fluorinated w-ZnO(10-10), 11.9 F nm⁻², B atom (in B2H6; bonded to 3 H, and to O of the surface) of reacted B2H6 (rearranged), coverage 0.75 per nm²
functional: r2SCAN+rVV10
remark: the surface is metastable, as it has a lower form; other products may be lower
minimum B–H bond length: 1.20 Å
largest bonded B–H distance: 1.33 Å
adsorbate–surface B–O bond length: 1.42 Å
height relative to the topmost heavy atom of the surface before adsorption: -0.4 Å